First-principles data

With r2SCAN meta-GGA, we obtain for the 197Au Mössbauer spectrum of V6AuAl (space group Pm-3) an Au quadrupole splitting of 0.35 mm/s, an electric field gradient (EFG) Vzz at gold nuclei of 3.30 ×10²¹ V/m² and a ηQ(Au) of 0.00.
With r2SCAN meta-GGA, we obtain for iridium-193 Mössbauer spectra of ordered Ba₀.₅Sr₀.₅IrN (space group P4̄m2) an Ir quadrupole splitting of -8.55 mm/s, an electric field gradient (EFG) Vzz at iridium nuclei of -55.4 ×10²¹ V/m² and a ηQ(Ir) of 0.08.
Calculations on iridium-193 Mössbauer spectra of In₅IrCa (space group P4/mmm) with r2SCAN meta-GGA yield an Ir quadrupole splitting of 0.35 mm/s, an electric field gradient (EFG) Vzz at iridium nuclei of 2.24 ×10²¹ V/m² and a ηQ(Ir) of 0.00.
With r²SCAN+rVV10, we obtain for the 193Ir Mössbauer spectrum of IrTe5 (space group C2/m) an Ir quadrupole splitting of 1.65 mm/s, an electric field gradient (EFG) Vzz at iridium nuclei of 9.64 ×10²¹ V/m² and a ηQ(Ir) of 0.84.
With r2SCAN meta-GGA, we obtain for iridium-193 Mössbauer spectra of Ga₄IrMg (space group Pmma) an Ir quadrupole splitting of -0.67 mm/s, an electric field gradient (EFG) Vzz at iridium nuclei of -4.25 ×10²¹ V/m² and a ηQ(Ir) of 0.39.
With r2SCAN meta-GGA, we obtain for gold-197 Mössbauer spectra of Al₄AuCuSr₂ (space group Amm2) an Au quadrupole splitting of 1.61 mm/s, an electric field gradient (EFG) Vzz at gold nuclei of 13.2 ×10²¹ V/m² and a ηQ(Au) of 1.
With r²SCAN+rVV10, we obtain for gold-197 Mössbauer spectra of Au₃KRb₂As₂ (space group R3̄m) an Au quadrupole splitting of -5.06 mm/s, an electric field gradient (EFG) Vzz at gold nuclei of -47.4 ×10²¹ V/m² and a ηQ(Au) of 0.18.
With r2SCAN meta-GGA, we obtain for gold-197 Mössbauer spectra of BaAuSe₂O₆ (space group C2/c) an Au quadrupole splitting of 2.55 mm/s, an electric field gradient (EFG) Vzz at gold nuclei of 23.7 ×10²¹ V/m² and a ηQ(Au) of 0.30.
With r2SCAN meta-GGA, we obtain for gold-197 Mössbauer spectra of AuCu₄Mn (space group Cmmm) an Au quadrupole splitting of 0.30 mm/s, an electric field gradient (EFG) Vzz at gold nuclei of 2.65 ×10²¹ V/m² and a ηQ(Au) of 0.58.
With r2SCAN meta-GGA, we obtain for the 193Ir Mössbauer spectrum of CoNi4Ir2 (space group C2/m) an Ir quadrupole splitting of 0.39 mm/s, an electric field gradient (EFG) Vzz at iridium nuclei of 2.33 ×10²¹ V/m² and a ηQ(Ir) of 0.69.
Calculations on the 193Ir Mössbauer spectrum of KPuIrO6 (space group Imma) with r2SCAN meta-GGA yield an Ir quadrupole splitting of -1.42 mm/s, an electric field gradient (EFG) Vzz at iridium nuclei of -9.11 ×10²¹ V/m² and a ηQ(Ir) of 0.24.
Calculations on iridium-193 Mössbauer spectra of Ir₂Nb₂Sr (space group I4/mmm) with r2SCAN meta-GGA yield an Ir quadrupole splitting of -4.43 mm/s, an electric field gradient (EFG) Vzz at iridium nuclei of -28.7 ×10²¹ V/m² and a ηQ(Ir) of 0.00.
With r²SCAN+rVV10, we obtain for the 193Ir Mössbauer spectrum of AuIrI4 (space group C2/c) an Ir quadrupole splitting of 0.49 mm/s, an electric field gradient (EFG) Vzz at iridium nuclei of 3.17 ×10²¹ V/m² and a ηQ(Ir) of 0.21.
With r2SCAN meta-GGA, we obtain for the 193Ir Mössbauer spectrum of Hf2TiNiIr2Al3 (space group Amm2) an Ir quadrupole splitting of 6.25 mm/s, an electric field gradient (EFG) Vzz at iridium nuclei of 40.3 ×10²¹ V/m² and a ηQ(Ir) of 0.20.
Calculations on gold-197 Mössbauer spectra of AuTiB (space group Cmcm) with r2SCAN meta-GGA yield an Au quadrupole splitting of -1.31 mm/s, an electric field gradient (EFG) Vzz at gold nuclei of -12.3 ×10²¹ V/m² and a ηQ(Au) of 0.13.
Calculations on the 197Au Mössbauer spectrum of Mg4RhAu2 (space group R-3m) with r2SCAN meta-GGA yield an Au quadrupole splitting of -0.56 mm/s, an electric field gradient (EFG) Vzz at gold nuclei of -5.26 ×10²¹ V/m² and a ηQ(Au) of 0.00.
Calculations on gold-197 Mössbauer spectra of AuIrTi (space group Cmcm) with r2SCAN meta-GGA yield an Au quadrupole splitting of -0.76 mm/s, an electric field gradient (EFG) Vzz at gold nuclei of -6.74 ×10²¹ V/m² and a ηQ(Au) of 0.61.
Calculations on gold-197 Mössbauer spectra of AuPd₃Fe (space group C2/c) with r2SCAN meta-GGA yield an Au quadrupole splitting of -1.02 mm/s, an electric field gradient (EFG) Vzz at gold nuclei of -9.28 ×10²¹ V/m² and a ηQ(Au) of 0.48.
Calculations on iridium-193 Mössbauer spectra of Ga₈Cu₂Ir (space group C2/m) with r2SCAN meta-GGA yield an Ir quadrupole splitting of -0.68 mm/s, an electric field gradient (EFG) Vzz at iridium nuclei of -3.99 ×10²¹ V/m² and a ηQ(Ir) of 0.81.
Calculations on gold-197 Mössbauer spectra of Zn₁₁AuSc (space group C2/m) with r2SCAN meta-GGA yield an Au quadrupole splitting of -0.67 mm/s, an electric field gradient (EFG) Vzz at gold nuclei of -5.54 ×10²¹ V/m² and a ηQ(Au) of 0.93.
With r2SCAN meta-GGA, we obtain for iridium-193 Mössbauer spectra of IrNiCoV (space group Pmmm) an Ir quadrupole splitting of -1.30 mm/s, an electric field gradient (EFG) Vzz at iridium nuclei of -8.40 ×10²¹ V/m² and a ηQ(Ir) of 0.09.
Calculations on gold-197 Mössbauer spectra of Al₂AuCu₅ (space group Pbam) with r2SCAN meta-GGA yield an Au quadrupole splitting of -0.99 mm/s, an electric field gradient (EFG) Vzz at gold nuclei of -8.44 ×10²¹ V/m² and a ηQ(Au) of 0.83.
Calculations on the 193Ir Mössbauer spectrum of SmIrIn2 (space group Cmcm) with r2SCAN meta-GGA yield an Ir quadrupole splitting of 1.91 mm/s, an electric field gradient (EFG) Vzz at iridium nuclei of 11.5 ×10²¹ V/m² and a ηQ(Ir) of 0.71.
Calculations on gold-197 Mössbauer spectra of AuLa₂ (space group Cmc2₁) with r2SCAN meta-GGA yield an Au quadrupole splitting of 2.04 mm/s, an electric field gradient (EFG) Vzz at gold nuclei of 18.4 ×10²¹ V/m² and a ηQ(Au) of 0.53.